Ti_Ru substitution at the CSL Σ7 (321)[-111] symmetric tilt boundary in RuAl (CsCl structure), solute coverage of one atom per 1.00 nm²
functional: RPBE
remark: not checked against measurements
energy change on moving the solute from a substitutional site in bulk RuAl to the most stable segregation site: -0.60 eV